When wurtzite AlN doped with 25% Sc on the cation sites ((0001) monodomain film, in-plane biaxial strain -2%, a single quasi-random Al36Sc12N48 configuration) is calculated with DFT (LDA) (remark: not checked against measurements), the piezoelectric tensor component e33 is 1.83 C m⁻², the piezoelectric tensor component e31 is -0.82 C m⁻², the piezoelectric tensor component e15 is -0.44 C m⁻² and the e31,f is -1.71 C m⁻².
When wurtzite AlN with Li on 2.08% of the cation sites and Ti on 4.17% of the cation sites (stress-free, one quasi-random Al45Ti2LiN48 cell, single domain) is calculated with DFT (r2SCAN) (remark: not checked against measurements), the piezoelectric tensor component e33 is 1.57 C m⁻², the piezoelectric tensor component e31 is -0.57 C m⁻², the piezoelectric tensor component e15 is -0.28 C m⁻² and the e31,f is -1.06 C m⁻².
When wurtzite GaN doped with 41.7% Sc on the cation sites ((0001) monodomain film, in-plane biaxial strain 0%, a single quasi-random Ga28Sc20N48 configuration) is calculated with DFT (r2SCAN) (remark: not checked against measurements), the piezoelectric tensor component e33 is 1.86 C m⁻², the piezoelectric tensor component e31 is -0.53 C m⁻², the piezoelectric tensor component e15 is -0.22 C m⁻² and the e31,f is -1.67 C m⁻².